{"compound": "amorphous SiO2 with a surface OH concentration of 4.1 × 10¹⁴ cm⁻²", "system": "etch step (*O)Si(OH)3 + H2O(g) + H2O(g) → *OH + H2O(g) + Si(OH)4(g) (H2O breaking the last Si-O back bond, with a second H2O as the proton's relay; once the site has reacted with 1 H2O), at a site where one Si atom starts bonded to O at 1.61, O at 1.62, O at 1.63, O at 1.64 Å, 1.45 nm² cell", "method": "r2SCAN+rVV10", "remark": "this method missed its lab check on barriers; a higher saddle may lie on the way; one patch of a glass that a learned potential made; one site of one small amorphous model; the surface is metastable, as it has a lower form", "forward activation barrier starting from the adsorbed reactant [eV]": 1.74, "ETS relative to the separated reactants [eV]": 0.35, "reverse activation barrier relative to the adsorbed products [eV]": 1.39, "Ea,overall (largest rise from any state to a later one, incl. desorption) [eV]": 2.20}
{"compound": "Ge(100)-(2×1) slab, one SH plus one H per dimer, every SH on the same row side", "system": "etch step (*Ge)2(*GeH)Ge(SH) + H2O(g) → (*Ge)2(*GeH)Ge(OH) + H2S(g) (H2O replacing SH), at a site where one Ge atom starts bonded to S at 2.26, Ge at 2.45, Ge at 2.46, Ge at 2.50 Å, 1.28 nm² cell", "method": "HSE06-D3(BJ)//r2SCAN+rVV10", "remark": "r2SCAN+rVV10 missed its lab check on barriers", "forward activation barrier starting from the adsorbed reactant [eV]": 1.25, "ETS relative to the separated reactants [eV]": 0.84, "reverse activation barrier relative to the adsorbed products [eV]": 0.56}
{"compound": "LiF surface with (100) orientation", "system": "ligand transfer F* + SiBr4 → Br* + SiFBr3, which hands Br to a top Li atom (originally bonded to 5 F), 1.18 nm² cell", "method": "HSE06-D3(BJ)//r2SCAN+rVV10", "remark": "r2SCAN+rVV10 missed its lab check on barriers; the saddle may be that of another motion", "forward activation barrier starting from the adsorbed reactant [eV]": 0.85, "ETS relative to the separated reactants [eV]": 0.06, "reverse activation barrier relative to the adsorbed products [eV]": 1.17, "Ea,overall (largest rise from any state to a later one, incl. desorption) [eV]": 0.85}
{"compound": "Si0.5Ge0.5(100)-(2×1):H (one H per dimer atom)", "system": "etch step (*Ge)(*Si)(*SiH)GeH + H(g) → (*Ge)(*Si)GeH2 + *SiH• (H• breaking the Ge-Si dimer bond, from the Ge side), at a site with one Ge that starts bonded to H at 1.54, Si at 2.40, Si at 2.46 and Ge at 2.44 Å, whose 2.46 Å bond breaks, 1.22 nm² cell", "method": "r2SCAN+rVV10", "remark": "this method missed its lab check on barriers; for an etchant aimed at that atom, though a free one may go elsewhere; no saddle was found; one random arrangement of the alloy; semilocal DFT tends to lower or remove radicals' barriers", "barrier height above the first point on the reaction path [eV]": 0.00}
{"compound": "β-Si3N4(0001) (NH2: 6.0/nm², NH: 6.0/nm²)", "system": "reaction N-H* + Mg(EtCp)2 → N-Mg(EtCp)* + EtCpH (first ligand exchange), 1.50 nm² cell", "method": "RPBE//r2SCAN+rVV10", "remark": "r2SCAN+rVV10 missed its lab check on barriers", "E(TS) − E(adsorbed reactants) [eV]": 1.48, "energy of the transition state with respect to the infinitely separated reactants [eV]": 2.17, "activation barrier for the reverse reaction, starting from the adsorbed products [eV]": 0.75}
{"compound": "H-covered InN(000-1) surface", "system": "reaction Ga(C2H5)3(g) + H* → Ga(C2H5)2* + C2H6(g) (exchange with a surface group; the molecule's C atom bonds to the surface group's H atom, and the rest of the molecule stays on the surface) at a surface N atom, H on three top atoms in four, 1.30 nm² cell", "method": "HSE06-D3(BJ)//r2SCAN+rVV10", "remark": "not checked against measurements", "surface reaction barrier from the adsorbed reactant, E_act [eV]": 1.53, "TS energy vs. separated reactants [eV]": -0.65, "Ea,rev (from adsorbed products) [eV]": 0.73}
{"compound": "monoclinic HfO2(-111) hydroxylated to 2.3 terminal OH/nm² and 2.3 bridging OH/nm²", "system": "reaction O-H* + O-Si(SiCl3)Cl2* → (O)2Si(SiCl3)Cl* + HCl (later ligand exchange; following O-H* + Si2Cl6 → O-Si(SiCl3)Cl2* + HCl; the grafted Si is bonded to one OH of the surface; SiCl3 = trichlorosilyl), 1.31 nm² cell", "method": "HSE06-D3(BJ)//r2SCAN+rVV10", "remark": "r2SCAN+rVV10 missed its lab check on barriers; a surface group had already gained or lost an atom, unlike in the equation; the saddle covers only part of the step; the starting fragment isn't quite the equation's", "activation energy Ea [eV]": 0.70, "overall ΔE‡ including the desorption step (greatest rise from any state to any that follows it) [eV]": 1.34}
{"compound": "hydroxylated β-Ga2O3(010), with 5.8 terminal OH and 5.8 bridging OH per nm²", "system": "reaction O-H* + O-Ga(NMe2)2* → (O)2Ga(NMe2)* + HNMe2 (later ligand exchange; following O-H* + Ga(NMe2)3 → O-Ga(NMe2)2* + HNMe2; the grafted Ga is bonded to one O and one OH of the surface), 1.37 nm² cell", "method": "r2SCAN+rVV10", "remark": "this method missed its lab check on barriers; other bonds change too", "activation energy from an intermediate [eV]": 0.39, "reverse activation energy from an intermediate [eV]": 0.18, "Ea,overall incl. desorption (largest energy increase from any state to a later one) [eV]": 1.11}
{"compound": "otherwise clean silicon (001)-(2×1) surface", "system": "reaction SiHCl2* → SiHCl* + Cl* (decomposition of an adsorbed fragment; the group's Cl moves to a surface Si atom that is three or more bonds from its site, and its Si atom bonds to a surface Si atom that is two bonds from its site) at the two atoms of one dimer (Si-SiHCl2 and Si-H), 2.36 nm² cell", "method": "r2SCAN+rVV10", "remark": "this method missed its lab check on barriers; a state with two lone dangling bonds may have a lower, spin-polarized form; the reference surface relaxed to a lower form", "barrier height [eV]": 0.60, "reverse activation barrier Ea(rev) [eV]": 1.20}
{"compound": "H-covered AlN(0001)", "system": "reaction N2H4(g) + H* → N2H3* + H2(g) (exchange with a surface group; the molecule's H atom bonds to the surface group's H atom, and the rest of the molecule stays on the surface) at a surface Al atom, H on three top atoms in four, 1.00 nm² cell", "method": "HSE06-D3(BJ)//r2SCAN+rVV10", "remark": "not checked against measurements", "E(TS) − E(adsorbed reactants) [eV]": 0.59, "energy of the transition state with respect to the infinitely separated reactants [eV]": -2.87}
{"compound": "clean GaP(110) slab", "system": "etch step *Ga + *PH2 + HCl(g) → *Ga-Cl + PH3(g) (HCl turning PH2 into PH3; once the site has reacted with 2 HCl), 1.25 nm² cell", "method": "RPBE//r2SCAN+rVV10", "remark": "not checked against measurements; a lower path may exist; the saddle may be that of another motion", "forward activation energy, relative to the initial state (IS) [eV]": 0.84, "ETS relative to the separated reactants [eV]": 0.82, "reverse activation barrier relative to the adsorbed products [eV]": 0.67}
{"compound": "otherwise clean Ge(001)-2×1 in which one Ga atom replaces the first atom's dimer partner", "system": "reaction Cl* + H* → HCl(g) (recombinative desorption) at neighbouring atoms of two dimers in one row (Ge-Cl and Ge-H), 2.56 nm² cell", "method": "r2SCAN+rVV10", "remark": "this method missed its lab check on barriers; the saddle may be that of another motion", "barrier height [eV]": 1.89, "Ea,rev (from adsorbed products) [eV]": 0.09}
{"compound": "unpassivated TiN(100) surface", "system": "reaction W(CO)6 → W(CO)5* + CO* (dissociative adsorption), 1.16 nm² cell", "method": "rev-vdW-DF2//r2SCAN+rVV10", "remark": "r2SCAN+rVV10 missed its lab check on barriers; a higher saddle may lie on the way; its electronic state is in doubt; the saddle covers only a later part of the step; the saddle may be that of another motion", "activation energy relative to the initial point of the path [eV]": 0.05, "TS energy vs. separated reactants [eV]": -1.22, "ΔE‡_overall, largest rise from any state to a subsequent one [eV]": 0.05}
{"compound": "ScF3(100) at its sixfold site", "system": "ligand transfer F* + Al(CH3)3 → CH3* + AlF(CH3)2, which hands CH3 to a top Sc atom (originally bonded to 6 F), 1.62 nm² cell", "method": "HSE06-D3(BJ)//r2SCAN+rVV10", "remark": "r2SCAN+rVV10 missed its lab check on barriers; a higher saddle may lie on the way; a lower path may exist", "forward activation barrier starting from the adsorbed reactant [eV]": 0.60, "ETS relative to the separated reactants [eV]": -1.20, "reverse activation barrier relative to the adsorbed products [eV]": 0.66, "Ea,overall (largest rise from any state to a later one, incl. desorption) [eV]": 2.36}
{"compound": "clean InP(110) slab", "system": "etch step (*Br)(*P)InBr2 → the surface without it + InBr3(g) (InBr3 leaving; once the site has reacted with 3 Br2), 1.47 nm² cell", "method": "r2SCAN+rVV10", "remark": "not checked against measurements; it's only for a move to another site; the saddle may be that of another motion", "activation energy barrier [eV]": 0.61, "reverse activation energy from an intermediate [eV]": 1.34, "Ea,overall (largest rise from any state to a later one, incl. desorption) [eV]": 2.27}
{"compound": "otherwise clean GaAs(110)", "system": "reaction PH3(g) + Cl* → PH2* + HCl(g) (exchange with a surface group; the molecule's H atom bonds to the surface group's Cl atom, and the rest of the molecule stays on the surface) at a surface Ga atom, a neighbouring As bears H, 1.35 nm² cell", "method": "r2SCAN+rVV10", "remark": "not checked against measurements; a lower path may exist; the barrier may be largely the molecule's release from another site", "surface reaction barrier from the adsorbed reactant, E_act [eV]": 1.69, "TS energy vs. separated reactants [eV]": 0.63, "Ea,rev (from adsorbed products) [eV]": 0.00, "Ea,overall incl. desorption (largest energy increase from any state to a later one) [eV]": 2.09}
{"compound": "otherwise H-terminated (111) face of diamond", "system": "reaction BH2* → BH* + H* (decomposition of an adsorbed fragment; the group's H moves to a surface C atom that is two bonds from its site) at two neighbouring top atoms (C-BH2 and bare C), 0.88 nm² cell", "method": "HSE06-D3(BJ)//r2SCAN+rVV10 with a ωB97M-V cluster correction", "remark": "r2SCAN+rVV10 missed its lab check on barriers", "activation energy Ea [eV]": 1.17, "reverse activation barrier Ea,r [eV]": 1.06}
{"compound": "(0001)-oriented 4H-SiC in which every outermost silicon atom carries one hydrogen atom", "system": "etch step (*C)3Si• + CF4(g) → (*C)3SiF + CF3(g) (the dangling bond taking F from CF4), 0.98 nm² cell", "method": "HSE06-D3(BJ)//r2SCAN+rVV10 with a CCSD(T) cluster correction", "remark": "this method missed its lab check on barriers; on the hexagonally stacked one of this polytype's two terraces; semilocal DFT tends to lower or remove radicals' barriers", "E(TS) − E(adsorbed reactants) [eV]": 1.55, "ETS (relative to separated reactants) [eV]": 1.43, "Ea,rev (from adsorbed products) [eV]": 2.74}
{"compound": "clean InAs(110)", "system": "reaction CBr4(g) → CBr3* + Br* (dissociative adsorption; CBr3 goes to the In atom and Br to the As atom) at two bonded surface atoms (bare In and bare As), 1.57 nm² cell", "method": "rev-vdW-DF2//r2SCAN+rVV10", "remark": "r2SCAN+rVV10 missed its lab check on barriers; other bonds change too; the saddle may be that of another motion", "activation energy from an intermediate [eV]": 0.63, "TS energy vs. separated reactants [eV]": -0.22, "reverse activation energy from an intermediate [eV]": 0.85}
{"compound": "bare tetragonal SrTiO3(001), TiO2-ended", "system": "etch step CCl4(g) → CCl3 (on 2 Ti) + Cl (on 1 Ti), where the CCl3 is held only through its Cl, with no bond from its C to the surface (CCl4 breaking its C-Cl bond), 1.21 nm² cell", "method": "RPBE//r2SCAN+rVV10", "remark": "not checked against measurements; a spin crossing wasn't calculated; the saddle may be that of another motion", "forward activation barrier starting from the adsorbed reactant [eV]": 0.73, "ETS relative to the separated reactants [eV]": 1.05, "barrier height for the reverse reaction [eV]": -0.05, "max_(i<j) (Ej − Ei) along the reaction path [eV]": 1.11}
{"compound": "F-terminated bixbyite In2O3(111) (3.4 F nm⁻²)", "system": "ligand transfer F* + HI → I* + HF, which hands I to a top In atom (originally bonded to 3 O and 3 F), 1.78 nm² cell", "method": "r2SCAN+rVV10", "remark": "this method missed its lab check on barriers; the reagent may bind far more strongly at the surface's O", "forward activation barrier starting from the adsorbed reactant [eV]": 0.56, "Ea,overall (largest rise from any state to a later one, incl. desorption) [eV]": 1.12}
{"compound": "borophosphosilicate glass with three B and two P to 14 Si (modelled as Si28B6P4O75)", "system": "reaction B-O + CH3OH → B-OCH3 + H-O of one molecule with one B-O bond, at the bond with the lowest transition state found", "method": "r2SCAN on r2SCAN+rVV10 geometries", "remark": "barely checked against measurements; the glass is a bond-switching model; probably about 0.2 eV too low, to judge by coupled cluster on molecules", "Ea (from the molecule's lowest state next to the bond) [eV]": 0.98}
{"compound": "clean (111) surface of Pt", "system": "reaction W(CO)6 → W(CO)5* + CO* (dissociative adsorption), 1.07 nm² cell", "method": "r2SCAN+rVV10", "remark": "this method missed its lab check on barriers; its electronic state is in doubt", "surface reaction barrier from the adsorbed reactant, E_act [eV]": 0.07, "TS energy vs. separated reactants [eV]": -2.72, "reverse activation barrier Ea(rev) [eV]": 1.10}
{"compound": "ZrF4(100) in the β phase", "system": "ligand transfer F* + Al(CH3)2(OCH3) → OCH3* + AlF(CH3)2, which hands OCH3 to a top Zr atom (originally bonded to 6 F), 1.54 nm² cell", "method": "ωB97M-V//r2SCAN+rVV10", "remark": "r2SCAN+rVV10 missed its lab check on barriers; a higher saddle may lie on the way; a lower path may exist", "forward activation barrier starting from the adsorbed reactant [eV]": 0.38, "ETS relative to the separated reactants [eV]": -2.05, "reverse activation barrier relative to the adsorbed products [eV]": 0.44}
{"compound": "otherwise clean (110)-oriented AlAs surface", "system": "reaction Ga(C2H5)2* → GaC2H5* + H* + C2H4(g) (β-hydride elimination; the group's β H atom goes to a surface Al atom that is three or more bonds from its site) at two bonded surface atoms (Al-H and As-Ga(C2H5)2), 1.36 nm² cell", "method": "RPBE//r2SCAN+rVV10", "remark": "not checked against measurements", "barrier height [eV]": 1.28, "Ea,rev (from adsorbed products) [eV]": 0.64, "Ea,overall incl. desorption (largest energy increase from any state to a later one) [eV]": 1.28}